First-principles data

CoNi2P [P63cm] / r2SCAN+rVV10 / formation enthalpy -0.34 eV per atom
Sc3CHS2 [R3m] / r2SCAN+rVV10 / formation enthalpy -1.58 eV per atom
cobalt iron indium oxide CoFeInO4 [R3m] / r2SCAN+U / formation enthalpy -1.65 eV per atom
intermetallic V4CrGa3 [P4/mmm] / r2SCAN / formation enthalpy -0.14 eV per atom